monoclinic Sc6As2TeS3 [C2/m, no. 12]; DFT-r2SCAN; average imaginary part of the interband relative permittivity (800–2500 nm): 16
rhombohedral Sc2Ag2C [R-3m, no. 166]; DFT-r2SCAN; average imaginary part of the interband relative permittivity (800–2500 nm): 32
tetragonal ScNi4Cu2 [I4/mmm, no. 139]; DFT-r2SCAN; average imaginary part of the interband relative permittivity (800–2500 nm): 53
LaHfTaN3 [P21/m]; DFT-r2SCAN; average imaginary part of the interband relative permittivity (800–2500 nm): 18